HfZrH4 in No. 74, Nb replacing Zr (site 2 of 2), sublattice concentration 1/4 / PBEsol / substitution energy 1.22 eV
Sn7Si in No. 215, P replacing Si, sublattice concentration 1/4 / PBEsol+D3(BJ) (remark: doubtful: it includes the strain energy of another functional's geometry) / substitution energy 0.19 eV